Crystal & Symmetry & Case & Functional & Result \\
\hline
Zr$_6$CO$_2$ & P$\bar{3}$1m & - & SevenNet-0 (machine-learned potential) & elastic constant C$_{44}$ 6.26 GPa; polycrystalline Poisson's ratio ν (Hill average) 0.440; polycrystalline longitudinal elastic wave velocity v$_l$ 5.079 km/s; S-wave velocity of the polycrystalline material 1.665 km/s; Debye temperature from elastic wave velocities 221.2 K \\
MgLa2VO6 & R-3 & (11-20) surface, 11.1 Å film & hybrid DFT (HSE06) & E$_{surf}$ 1.01 J/m2 \\
PtCoLa$_2$Ge$_4$(1 1 0) surface & Amm2 & 7.6 Å slab & DFT-PBEsol & average nearest-neighbor distance 2.535 angstrom; extent of the slab's atomic coordinates along the surface normal 6.081 angstrom; minimum interatomic distance 2.257 angstrom \\
In$_5$NP$_3$As & Cm & - & PET-OMAD-S+D3(BJ) (machine-learned potential) & G$_{Hill}$ 31.06 GPa; VRH Young's modulus 81.87 GPa; polycrystalline Poisson's ratio ν (Hill average) 0.318; Vickers hardness (empirical model) 4.690 GPa; polycrystalline longitudinal elastic wave velocity v$_l$ 4.608 km/s; S-wave velocity of the polycrystalline material 2.381 km/s \\